crystal & symmetry & system & method & remark & result \\
\hline
β-Si$_{3}$N$_{4}$(0001) surface with 6.0 NH$_{2}$ and 6.0 NH groups per nm² & - & O atom (in a molecule with no bond to the surface; bonded to C and Si; accepting an H bond from N; one of 3 alike) of intact adsorbed SiPh(OMe)3, 0.67 nm⁻² coverage & r2SCAN ΔSCF on r2SCAN+rVV10 geometries & not checked against measurements & core-level O 1s binding-energy shift (relative to O bonded to C and Si in gaseous SiPh(OMe)3) -0.75 eV; initial-state part of the O 1s shift (relative to O bonded to C and Si in gaseous SiPh(OMe)3) 0.24 eV; final-state (screening) part of the O 1s shift (relative to O bonded to C and Si in gaseous SiPh(OMe)3) -0.99 eV \\
diamond (carbon) & - & substitutional Au, overall spin moment 2 μB when the defect charge is -1, 1 μB when it is -2 & DD-r2SCAN & such values missed their lab check & reorganization energy in charge state -1, from the optimized geometry of charge state -2 0.16 eV; electron–phonon coupling strength (Huang–Rhys factor) in charge state -1, from the geometry of charge state -2 5.5; effective phonon energy ħΩ in charge state -1, along the -1/-2 configuration coordinate 29 meV; reorganization energy in charge state -2, from the optimized geometry of charge state -1 0.15 eV; electron–phonon coupling strength (Huang–Rhys factor) in charge state -2, from the geometry of charge state -1 5.0; effective phonon energy ħΩ in charge state -2, along the -1/-2 configuration coordinate 30 meV \\
the aqueous equilibrium [Ga(C3H4N2)2(H2O)4]³⁺ + C3H4N2 ⇌ [Ga(C3H4N2)3(H2O)3]³⁺ + H2O & - & ligand, in any protonation state: imidazole & ωB97M-V/C-PCM//B3LYP-D4 with no outer waters & the same calculation in ωB97M-V/SMD missed its lab check & log₁₀ K$_{bind}$ (25 °C) 10.1 \\
monoclinic zirconium dioxide & - & W incorporated on the Zr sublattice, charge 0, spin 1, about C1 symmetry, nucleus: Zr with 7 O at 2.06 to 2.26 Å, 3.45 Å from the atom with the most spin & HSE06 & not checked against measurements & ⁹¹Zr quadrupole coupling constant C$_{Q}$ -22.5 MHz; asymmetry parameter η 0.29 \\
dried amorphous SiO2, with strained, exposed Si and 1.4 free OH per nm² & - & reaction O-H* + SiH3(NiPr2) → O-SiH3* + HNiPr2 (first ligand exchange), 1.45 nm² supercell & r2SCAN+rVV10 & one patch of a glass that a learned potential made & equilibrium length of the product's newly created Si-O bond 1.64 angstrom \\
IrSi & Pnma & S migration by the interstitial mechanism, on the way S takes a site of Si and pushes that atom out & RPBE on rescaled r2SCAN geometries & not checked against measurements & migration barrier for 3D diffusion without ZPE correction 1.68 eV; migration energy E$_{m}$ for three-dimensional diffusion including r2SCAN ZPE 1.64 eV \\
the reaction Rh(CH2CHCH2)3* + O* → Rh(CH2CHCH2)2(CH2CHCH)* + OH* on Rh(111) precovered with 10.2 O per nm² & - & 1.57 nm² cell & harmonic transition-state theory on rev-vdW-DF2 & this method missed its lab check on clean surfaces' barriers; an adsorbed state may be short-lived; may be too fast, as any rise to the separated fragments isn't counted & 200 °C forward rate constant per site at unit coverages, log10(k/s⁻¹) -3.6; 300 °C forward rate constant per site at unit coverages, log10(k/s⁻¹) -0.6; 400 °C forward rate constant per site at unit coverages, log10(k/s⁻¹) 1.5 \\
α-Al2O3 & R-3c & Cd on Al's site, charge +1, spin 1, about C3 symmetry, nucleus: Cd with 6 O at 2.04 to 2.15 Å, part of the defect, 2.15 Å from the atom with the most spin & HSE06 & the isotropic part lacks core polarization & smallest-magnitude principal value of the ¹¹¹Cd hyperfine tensor 471 MHz; ¹¹¹Cd principal hyperfine coupling of intermediate magnitude 471 MHz; largest-magnitude principal value of the ¹¹¹Cd hyperfine tensor 484 MHz \\
ordered Hf$_{0.5}$Zr$_{0.5}$O$_{2}$ & Pc, monoclinic & Ta incorporated on the Hf sublattice, polar orthorhombic phase, Hf and Zr in alternate (001) planes, charge 0, spin 1/2, about C1 symmetry, nucleus: O with 1 Ta at 2.04 Å, 1 Zr at 2.14 Å and 1 Hf at 2.15 Å, 2.04 Å from the atom with the most spin & HSE06 & - & a$_{iso}$(¹⁷O) 4.03 MHz; ¹⁷O anisotropic hfi parameter (A∥ − a)/2 -3.79 MHz; ¹⁷O quadrupole coupling constant 2.68 MHz; asymmetry parameter η 0.19; atomic spin population (Voronoi partitioning) 0.041 electrons; integrated s spin density inside the atomic PAW sphere -0.001 electrons \\
(0001) face of hexagonal-phase La$_{2}$O$_{3}$ after hydroxylation, with OH at an areal density of 10.0 nm⁻² & - & C atom (bonded to N and 2 C) of intact adsorbed aniline, 0.83 nm⁻² coverage & r2SCAN ΔSCF on r2SCAN+rVV10 geometries & its lab check passed, but had no case like this; one of several forms of this termination; the surface is metastable, as it has a lower form; a bond of the surface opens; a little less sure, as it converged slowly & C 1s BE (vs. E$_{vac}$ of the adsorbate-free surface, one-point calibration to experiment) 290.32 eV \\
LiNbO3 & R3c & LiNbO3-type structure, in biaxial tension in (11-20), equal strains in the plane, free along its normal & r2SCAN & - & average biaxial true stress at 0.8% equibiaxial strain 1.94 GPa; average biaxial true stress at 2% equibiaxial strain 4.62 GPa; average biaxial true stress at 4% equibiaxial strain 8.28 GPa; average biaxial true stress at 6% equibiaxial strain 10.8 GPa \\
WOCl$_{3}$ on Si-terminated tetragonal WSi$_{2}$(112) with 14.5 preadsorbed Si atoms/nm² & - & surface cell area 1.24 nm² & r2SCAN+rVV10//rev-vdW-DF2 & the same calculation in rev-vdW-DF2 missed its lab check on clean surfaces; the surface itself rearranges; the layer rearranges into a lower form than its reference; the search may have missed a lower arrangement of the layer & energy of adsorption (negative = exothermic) -2.84 eV \\
amorphous In-Ga-O with In:Ga = 2:1 & - & Ga atom (bonded to 5 O; 2.54 Å from the defect) at an O vacancy with one H 2.8 Å away (charge -1; as H on metal; the missing O was bonded to 2 In and 2 Ga; the metals nearest to the vacant site are In at 1.8 Å, Ga at 1.9 Å, In at 2.2 Å, Ga at 2.5 Å and Ga at 3.6 Å) & r2SCAN & not checked against measurements; a learned potential made the glass; metals trap two of the electrons, and in HSE06 such forms are almost never as stable as charge +1; includes a lasting rearrangement of the glass; without the cell's charged background, about 0.2 eV higher per unit of positive charge; with the core hole its sign may differ & Ga 1s binding energy shift without final-state effects, relative to the Ga average in the defect-free film 0.26 eV; Ga 1s binding energy shift in the initial-state approximation, relative to the same atom without the defect 0.09 eV \\
amorphous Ga-Zn oxide (Ga:Zn = 2:1) & - & Ga atom (bonded to 4 O; 3.37 Å from the defect) at an O vacancy holding one H (charge +1; as H on metal; the missing O was bonded to 2 Ga and 1 Zn; nearest metals Zn at 1.9 Å, Ga at 2.0 Å, Ga at 2.5 Å, Ga at 3.1 Å and Ga at 3.2 Å) & r2SCAN & such values missed their lab check; a learned potential made the glass & C_Q (e²qQ/h) of ⁷¹Ga -9.3 MHz; electric field gradient asymmetry parameter 0.21 \\
Ge & Fd-3m & Pt on Ge's site at the 90° Shockley partial, Burgers vector 1/6⟨112⟩, line along ⟨110⟩, glide plane (111), core structure: glide set, with the single-period reconstruction, one defect per 16.1 Å of line & r2SCAN & - & shortest interatomic distance from Pt in the bulk crystal (charge state 0) 2.40 angstrom; Löwdin atomic charge on Pt in the bulk (q = 0) 0.40 e; ΔV$_{rel}$ (bulk, q = 0) -1.4 Å3 \\
SiHCl2 adsorbed on Si-terminated tetragonal MoSi2(112) precovered with 3.6 (Cp) per nm² & - & 1.65 nm² cell & r2SCAN+rVV10//rev-vdW-DF2 & the same calculation in rev-vdW-DF2 missed its lab check on clean surfaces; the layer rearranges into a higher form than its reference, and a lower one may exist; the search may have missed a lower arrangement of the layer & ΔE$_{form}$ with HCl, SiH$_{4}$ and H$_{2}$ gases as the energy reference -1.61 eV \\
fifth transition state in the aqueous cleavage of the Si-N bond of Si(NH2)(OH)2-NHSiH3 (a cluster model of silicon nitride) by HF with H3PO4 & - & 3 further explicit waters, etchant at 1 mol/L, its parts already together, associative path; at this point: Si-O breaks & ωB97M-V/SMD//B3LYP-D4 & - & bond order (Wiberg) of the Si–N linkage to the departing fragment 0.47; central Si atomic charge (IAO) 1.90 e; IAO atomic charge on the departing N atom -0.94 e \\
Si$_{0.5}$Ge$_{0.5}$(100)-(2×1), with one Cl on each dimer atom & - & etch step (*Ge)2(*GeCl)SiCl + Cl(g) → (*Ge)(*GeCl)SiCl2 + *Ge• (Cl• breaking the Si-Ge back bond, from the Si side), initial Si site coordination: 1 Cl at 2.04 Å + 3 Ge at 2.38/2.39/2.46 Å, A$_{cell}$ = 1.22 nm² & RPBE//r2SCAN+rVV10 & r2SCAN+rVV10 missed its lab check on barriers; one random arrangement of the alloy; semilocal DFT tends to lower or remove radicals' barriers; the saddle may be that of another motion; without the halogen atom's spin-orbit coupling & transition state energy with respect to the separated reactants -0.14 eV \\
the reaction Ir(CH2CHCH2)(CO)3* → Ir(CH2CHCH)(CO)3* + H* on Ir(211) precovered with 2.2 CH2CHCH2 per nm² & - & 1.82 nm² cell & harmonic transition-state theory on r2SCAN+rVV10//rev-vdW-DF2 & the same calculation in rev-vdW-DF2 missed its lab check on clean surfaces' barriers; may be too fast, as any rise to the separated fragments isn't counted & base-10 logarithm of the reaction probability per incident gas molecule at 300 °C, if not blocked by the layer 0.0 \\
beta-gallium(III) oxide & C2/m, monoclinic & complex of Ca incorporated on the Ga sublattice and the Ga vacancy, at Ga sites with 4 O neighbors (average 1.84 Å) and 6 O neighbors (average 2.00 Å), spin moment 1 μB in the +1 charge state and 2 μB in the 0 charge state & HISS & the same atoms are lower as another defect; the spin is unsure; may be a broken-symmetry spin state; such values missed their lab check & spectral width of the emission at T = 0 K (e⁻ capture, initial q = +1) 0.60 eV \\
a Si vacancy near the interface of SiO2 on 4H-SiC(1-100) & - & 1.0 Å into the 4H-SiC from interface 1, at a site bonded to 3 C + 1 O & HSE06 & one site in one model; one charge is only metastable; includes a wider rearrangement of the stack; its rebonding leaves an atom further out short of a bond; not converged with the cell's size; this method missed its lab check & Franck–Condon level for -3 → -4 above the valence band top of 4H-SiC 3.84 eV; E(q = -4, geometry of q = -3) − E(q = -4, relaxed geometry) 0.36 eV; Franck–Condon level for -4 → -3 above the valence band top of 4H-SiC 3.17 eV; E(q = -3, geometry of q = -4) − E(q = -3, relaxed geometry) 0.31 eV; offset ΔQ of the potential energy minima in the configuration coordinate diagram, -3/-4 0.8 amu^½ Å \\
second reaction intermediate for cleavage of the Si–N bond in Si(OH)$_{2}$F-NHSiH$_{3}$ (silicon nitride cluster model) by H$_{2}$PO$_{4}$⁻ in aqueous solution & - & 3 further explicit waters, etchant at 1 mol/L, associative path; at this point: adduct & ωB97M-V/SMD//B3LYP-D4 & - & bond order (Wiberg) of the Si–N linkage to the departing fragment 0.40; central Si atomic charge (IAO) 1.90 e; IAO atomic charge on the departing N atom -0.95 e \\
hexagonal Co (cobalt) & P6$_{3}$/mmc, hexagonal & unsupported 1.19-nm-thick nanosheet with (0001) faces, made, 6-atomic-layer slab, ordered Cl adsorption on the top side at a coverage of 9.6 × 10¹⁴ atoms/cm² & RPBE on rescaled PBEsol geometries & - & DOS at E$_{F}$ per conductor atom 0.842 states/(eV atom) \\
perovskite BaZrO3 with 1 Bi for Ba and 1 K for Ba in 8 formula units & - & lowest arrangement found, stress-free, space group Pm & r2SCAN+rVV10 & not checked against measurements & O weight at the valence band maximum (VBM) 0.99; fraction of Zr character at the bottom of the conduction band 0.85; fraction of O character at the bottom of the conduction band 0.08; fraction of Ba character at the bottom of the conduction band 0.05 \\
monoclinic HfO2 & P21/c & Mg on Hf's site next to interstitial Cu, charge +2, spin 1/2, about C1 symmetry, nucleus: O with 2 Hf at 2.12 to 2.17 Å and 1 Mg at 2.15 Å, with the most spin & r2SCAN on HSE06 geometries & - & ¹⁷O quadrupole coupling constant -12.3 MHz; atomic spin population (Voronoi partitioning) 0.689 electrons \\
bare Ru(0001) surface & - & loss peak (mostly the symmetric C-H stretch of CH2 bonded to C and three Ru) in the infrared difference spectrum (after less before, reacting groups only, field normal to the surface, 20 cm-1 line width) of the step Et* → CH2=CH2* + H* (earlier: Et is adsorbed alone), cell area 1.0 nm² & r2SCAN+rVV10 & not checked against measurements; the product may have lower forms & I$_{IR}$ lost per cell (one line of equal height) 4.9 km/mol \\
orthorhombic ordered Mg$_{0.5}$Zn$_{0.5}$O & Pmc2$_{1}$, orthorhombic & Co incorporated on the Mg sublattice, ordered alloy, elemental reference states for all atomic chemical potentials & r2SCAN with HSE06 band edges & not checked against measurements & ΔH$_{f}$ (E$_{F}$ = E$_{VBM}$ + E$_{g}$/2) 3.47 eV; thermodynamically stable charge state at E$_{F}$ = E$_{VBM}$ + E$_{g}$/2 1 e \\
Si$_{4}$O$_{5}$N$_{2}$-on-silicon system with (001) substrate orientation & - & Si atom (bonded to 4 O at 1.62 to 1.63 Å; 1.8 Å from the defect's centre; 4.2 Å into the amorphous Si4O5N2 from the interface) at an N vacancy (charge 0; spin moment 1 μB; 3.0 Å into the amorphous Si4O5N2 from the interface) in a stack & r2SCAN ΔSCF on HSE06 geometries & atoms' shifts narrowly missed their lab check; one small model of the interface; the mean of any spin-split line; atoms move off their sites; the frozen core made Si's shifts 12% too large in test molecules & Si 2p CLS vs. the same atom with the defect absent 0.17 eV \\
sublimation 1/4 Zn4(C5H9O)4(Et)4(s) → ZnC7H14O(g) (C5H9O has SMILES [O-]CC1CCC1) & - & molecular solid crystallizing in I41/a, primitive cell containing 2 formula units & rev-vdW-DF2 & this method missed its lab check on differences between like compounds; probably too high, as the crystal has no thermal expansion or disorder & entropy change from crystal to vapour at 298 K and a pressure of 1 bar 239 J/(mol K) \\
the aqueous oxidation of the Ge-Si bond of GeH(SiH3)2-SiH3 (a cluster model of SiGe) by peracetic acid & - & 3 further explicit waters, etchant at 1 mol/L, an alternative to the lowest path found, multistep oxidation & ωB97M-V/SMD//B3LYP-D4 & this method missed its lab check; rough, as a constrained structure stands in for a saddle; ωB97M-V's barriers for Ge and SiGe are far above those from measured etch rates & Gibbs free energy barrier at 25 °C (largest rise from the reactants or any preceding minimum) 107.8 kJ mol⁻¹ \\
bixbyite indium(III) oxide & Ia$\bar{3}$, cubic & Y incorporated on the In sublattice, In site with 6 O ligands, mean bond length 2.19 Å, net spin moment 1 μB when the charge is +1 and 0 μB when it is 0 & HSE06 & from an extrapolated curve; such barriers missed their lab check, and real ones can be far lower & E$_{b}$ (Marcus), electron capture, q = +1 0.44 eV \\
aqueous cleavage of the Si-O bond of Si(CH=CH2)(CH3)2-OSiH3 (a cluster model of a silylated oxide or low-k film) by HF & - & associative attack at 1 molar etchant, with 3 more water molecules included explicitly & LC-ωPBE-D3(BJ)/SMD//B3LYP-D4 & this method missed its lab check & Gibbs energy change ΔG for forming the prereaction complex from the separated reactants at 25 °C 25.1 kJ mol⁻¹; free energy of TS1 with respect to the isolated reactants at 25 °C (Si–F formation with 2 H transfers) 101.5 kJ mol⁻¹; relative Gibbs energy of the intermediate adduct (25 °C, separated reactants taken as zero) 99.4 kJ mol⁻¹; G$_{rel}$ of the product complex (25 °C, reference: infinitely separated reactants) 20.7 kJ mol⁻¹ \\